Calculated properties

[r2SCAN (our DFT code, free layers: 2, k points: 12, layers: 4)] O/Al(111) at -2% strain: adsorption energy of oxygen at a coverage of 1/4 ML = -4.50 eV, differential adsorption energy of oxygen on going from 1/4 to 1/2 monolayer = -4.72 eV, ΔΦ at 1/4 ML = -0.15 eV, wavenumber of the perpendicular mode of adsorbed O at 1/4 ML = 411 cm⁻¹
[PET-MAD (a learned potential)] O/Al(1 ML)/V/Ru(0001): adsorption energy of oxygen at a coverage of 1/4 ML = -5.18 eV, differential adsorption energy of oxygen on going from 1/4 to 1/2 monolayer = -5.16 eV, differential E_ad of O (θ from 1/2 to 1 ML) = -5.64 eV, wavenumber of the perpendicular mode of adsorbed O at 1/4 ML = 415 cm⁻¹
[r2SCAN (our DFT code, four layers)] oxygen adlayer on Sc(0001): adsorption energy of oxygen at a coverage of 1/4 ML = -6.84 eV, ΔΦ at 1/4 ML = -0.037 eV
[HSE06 (VASP)] oxygen on Nb(110) at +3% strain: adsorption energy of oxygen at a coverage of 1/4 ML = -5.46 eV, ΔΦ at 1/4 ML = -0.31 eV